First-principles data

the reaction CH3C(CH)CH2* → CH3C(CH)CH* + H* on Mo(110) / rev-vdW-DF2 (remark: this method missed its lab check) / ETS − EIS, with the adsorbed reactant as initial state 0.40 eV